the (110) twin boundary in monoclinic HfO2 by r²SCAN (remark: not checked against measurements; a lower structure may exist) => grain-boundary energy, γGB 0.547 J m⁻², excess volume normalized by grain boundary area 0.09 Å
InGaZnO4 in the amorphous state, O atom (bonded to 1 In and 2 Ga; 3.43 Å from the defect) at an O vacancy holding one H (charge +1; as H on metal; the missing O was bonded to 1 In and 2 Ga; nearest metals Ga at 1.9 Å, Ga at 2.1 Å, In at 2.3 Å, Zn at 2.8 Å and Zn at 3.1 Å) by LAK on r2SCAN geometries (remark: such values missed their lab check; a learned potential made the glass; includes a lasting rearrangement of the glass) => NQCC C_Q for ¹⁷O 5.14 MHz